First-principles data

| compound | symmetry | system | functional | remark | result |
|---|---|---|---|---|---|
| 4H-SiC | P63mc | Au on C's site, 4H polytype, hexagonal (h) C site, charge +1, no free-carrier scattering, averaged over directions | r2SCAN + T-matrix and Boltzmann transport | this method missed its lab check on dopants that give free carriers; the defect's scattering is probably a little low | defect concentration giving ΔκL/κL,0 = −10% at 300 K 1.1e+18 cm^-3; defect concentration giving ΔκL/κL,0 = −50% at 300 K 1.5e+19 cm^-3 |
| nitrided SiO2 on (001) silicon | - | Si atom (bonded to 3 O at 1.62 to 1.65 Å and 1 N at 1.74 Å; 4.4 Å into the amorphous SiO2 from the interface) in a stack | HSE06 | one small model of the interface | q_IAO(Si) in the ground state 1.75 e |
| (0001)-oriented α-Al2O3 with a hydroxylated surface (15.3 bridging OH sites/nm²) | - | band of the Al-O stretch of OH bonded to two Al (mixed with the bend of OH bonded to two Al; motion of the slab's own bonds; the higher in wavenumber of 2 such; one mode per cell) at the reacting site after the step O-H* + MoOCl4 → O-MoOCl3* + HCl, 1.4 nm² surface cell | PBEsol | not checked against measurements; the product may have lower forms; less sure, as it couples to atoms that were held; rough, from few k-points | sum of the two in-plane components of the infrared intensity per cell 63 km/mol |
| hydroxylated (0001) surface of hexagonal La2O3 with 10.0 OH groups per nm² | - | N atom (in C9H17N2Zr; bonded to 2 C and Zr; accepting an H bond from O; one of 2 alike) of the adsorbed product of the step O-H* + ZrCp(NMe2)3 → O-Zr(C5H5)(NMe2)2* + HNMe2, adsorbed at an areal density of 0.83/nm² | r2SCAN ΔSCF on r2SCAN+rVV10 geometries | its lab check passed, but had no case like this; one of several forms of this termination; the surface is metastable, as it has a lower form; the product may have lower forms; a little less sure, as it converged slowly | EB(N 1s) (adsorbate-free surface E_vac = 0, calibrated to one experimental line) 401.08 eV |
| isolated Ni atom on a suspended pristine 1H-NbS2 monolayer | - | - | r2SCAN+rVV10 on rev-vdW-DF2 geometries | this method missed its lab check; noisy, as this method makes the sheet falsely magnetic | adsorption energy at the most stable site, relative to the isolated atom (positive = bound) 4.17 eV; transition-state energy for penetration relative to the free atom -1.39 eV |
| one O2 molecule on free-standing monolayer 1H-WS2 with two S vacancies, one in each face and as close as they can be | - | bound by physisorption | rev-vdW-DF2 on r2SCAN+rVV10 geometries | the molecule can also react with the sheet | net spin moment 2 μB |
| Lu6MoSb2 | P-62m | r2SCAN structure | r2SCAN + SOC | without dispersion, so weakly bound layers or chains may lie too far apart | Sharvin conductance per unit area through the (0001) plane 0.0516 ×10¹⁵ S/m²; Sharvin conductance per unit area through the (10-10) plane 0.0824 ×10¹⁵ S/m²; Sharvin conductance per unit area through the (11-20) plane 0.0838 ×10¹⁵ S/m²; Sharvin conductance per unit area through the (10-11) plane 0.0613 ×10¹⁵ S/m² |
| ordered In0.125Al0.875N | Cm | Ru interstitial, ordered alloy, Δμ_Ru = -0.97 eV relative to the elemental phase | r2SCAN with HSE06 band edges | a lower state may be missing; the defect may not keep this charge in a larger cell; not converged with the cell's size; not checked against measurements | formation energy in the -3 charge state with the Fermi level at the valence band maximum 22.45 eV |
| aqueous half-reaction [Fe(C6H5O7)(H2O)3] + e⁻ ⇌ [Fe(C6H5O7)(H2O)3]⁻ | - | ligand, in any protonation state: citrate | PBE0-D3(BJ)/SMD//B3LYP-D4 with 12 explicit outer waters | the method's mean absolute error on like measurements is 0.19 V | E°_red (vs. SHE) 0.57 V |
| dissociation of an isolated AsOF2 molecule into AsOF and F⁻ upon capture of a free electron | - | - | PBE0-D3(BJ)//ωB97X-D3(BJ) | not checked against measurements | thermochemical threshold at 0 K -0.69 eV |
| MoOF3* dissociation to MoF3* + O* at the (111) surface of molybdenum | - | - | optB88-vdW//rev-vdW-DF2 | the same calculation in rev-vdW-DF2 missed its lab check | activation energy from the adsorbed reactant 0.69 eV |
| Nb(100) substrate with a pseudomorphic Pt coating | - | 2 ML coverage | r2SCAN+rVV10 | - | WF 5.05 eV; shortest adlayer–Nb(substrate) interatomic distance, first adlayer 2.63 Å; first-layer Bader charge per atom -0.84 e; absolute Hirshfeld spin moment per atom of the top layer 0.00 μB; surface-layer d-band centre with respect to the Fermi level -1.87 eV |
| InGaZnO4 | P2/m | N on O's site next to Zn on Ga's site, Ga and Zn ordered in rows, charge +3, spin 1/2, on the O site with 1 Ga and 3 In at a mean 2.15 Å, about C1 symmetry, nucleus: Zn with 4 O at 1.88 to 2.07 Å, part of the defect, 2.74 Å from the atom with the most spin | r2SCAN on HSE06 geometries | the isotropic part lacks core polarization | ⁶⁷Zn isotropic hyperfine interaction A_iso 3.62 MHz; b(⁶⁷Zn) (hyperfine convention A∥ = a + 2b) 0.64 MHz |
| CH2CHCH2O* dissociation to CH2CHCH2* + O* at the (111) surface of rhodium | - | - | harmonic transition-state theory on rev-vdW-DF2 | this method missed its lab check on barriers | log10 kf(200 °C) in s⁻¹ 6.3; log10 kf(300 °C) in s⁻¹ 7.6; log10 kf(400 °C) in s⁻¹ 8.5; log10 of the backward rate constant in site⁻¹ s⁻¹ at 300 °C and unit coverages 0.4 |
| AlN(0001) with 75% of the surface Al atoms bearing NH2 and 25% bearing NH3 | - | aniline adsorbed, surface cell area 1.00 nm² | r2SCAN+rVV10 | not checked against measurements; the polar slab has an unscreened field | molecular ΔE_ads (negative for binding) -0.66 eV |
| clean Si(001)-(2×1) apart from the reaction site | - | reaction PH2* → PH* + H* (decomposition of an adsorbed fragment; the group's H moves to a surface Si atom that is three or more bonds from its site, and its P atom bonds to a surface Si atom that is bonded to its site) at neighbouring atoms of two dimers in one row (Si-PH2 and Si-H), 2.36 nm² supercell | HSE06-D3(BJ)//r2SCAN+rVV10 | not checked against measurements; a state with two lone dangling bonds may have a lower, spin-polarized form; the reference surface isn't in its lowest form | energy of reaction -1.08 eV |
| bare W(110) | - | dichlorobis(cyclopentadienyl)hafnium adsorbed on a full inhibitor layer of acetylacetone (enol) (bound by Hacac → C5H7O2* + ½ H2; 2.7 per nm²), less one molecule per cell,, 1.48 nm² cell | optB88-vdW//r2SCAN+rVV10 | not checked against measurements | molecular ΔE_ads (negative for binding) -1.64 eV |
| solid Ti(C16H22N2Si)(NMe2)2 (C16H22N2Si has SMILES Cc1c(C)c(C)[c-]([Si](C)(C)[N-]c2ccccn2)c1C) | - | molecular crystal, space group P21/c, Z = 4 in the primitive cell | r2SCAN+rVV10//rev-vdW-DF2 | the same calculation in rev-vdW-DF2 missed its lab check on differences between like compounds | sublimation energy excluding zero-point and thermal contributions 147.3 kJ/mol; estimated sublimation enthalpy ΔH_sub at 298 K (static ΔE_sub − 2RT) 142.4 kJ/mol |
| β-Si3N4 | - | Si-site Hf | HSE06 | spin-orbit coupling matters here, and is left out; less sure for a partly filled d or f shell; a charge may not be stable; the carriers may be the host's own; the host's gap may be too narrow | (−4/−2) charge transition level above the VBM 5.53 eV; (−4/−2) charge transition level below the CBM 0.24 eV |
| amorphous In-Ga-Zn oxide (In:Ga:Zn = 5:1:3) | - | O atom (bonded to 1 In, 1 Ga and 2 Zn; 3.17 Å from the defect) at interstitial H (charge +1; as a hydroxyl; nearest metals Zn at 2.2 Å, Ga at 2.5 Å, In at 2.7 Å, In at 2.7 Å and In at 2.7 Å) | HSE06 on r2SCAN geometries | such values missed their lab check; a learned potential made the glass; the structure isn't a minimum in HSE06 | electric quadrupole coupling constant C_Q of the O-17 nucleus 3.15 MHz |
| I41/amd TiO2 (anatase) as a freestanding (001) slab 6 cation layers thick | - | 2×2 cell, with 1 × (O replaced by 2 F) on each face per 57 Å² cell | PBEsol on r2SCAN+rVV10 geometries | not checked against measurements; these methods wrongly put other TiO2 phases below rutile | energy relative to the bulk rutile (P42/mnm) phase and free HF and H2O at 0 K 88.5 meV per cation; energy of the bulk counterpart above bulk rutile (P42/mnm) -63.4 meV per cation |
| SiClI3* → SiClI2* + I* on the Si-terminated (10-11) surface of hexagonal MoSi2 | - | - | harmonic transition-state theory on r2SCAN+rVV10//rev-vdW-DF2 | the same calculation in rev-vdW-DF2 missed its lab check on barriers; the surface itself rearranges; the saddle has no imaginary mode on a rigid slab | log10 of the backward rate constant in site⁻¹ s⁻¹ at 300 °C and unit coverages -4.5 |
| ZrTi2O (zirconium titanium oxide) | Cmmm | r2SCAN cell and atomic positions, with b > a > c | LAK + Boltzmann transport with a constant mean free path | the same calculation in r2SCAN missed its lab check; the mean Hall coefficient's sign depends on the scattering that is assumed | 295 K ordinary Hall coeff. (low field, B along a, − for electrons, + for holes) -1.17 ×10⁻¹⁰ m³/C; normal Hall coefficient at 295 K (low field along b, negative for n-type conduction) 0.891 ×10⁻¹⁰ m³/C; low-field ordinary RH (295 K, H ∥ c) -2.69 ×10⁻¹⁰ m³/C; ordinary ⟨RH⟩ (295 K, B → 0, orientation average) -0.991 ×10⁻¹⁰ m³/C |
| gaseous MoCpCl(CO)⁻ | - | doublet, anion of: carbonylchloro(cyclopentadienyl)molybdenum | ωB97X-D3(BJ) | - | unpaired spin population on chlorine from Hirshfeld analysis 0.01; carbonyl ligand Hirshfeld spin population -0.01 |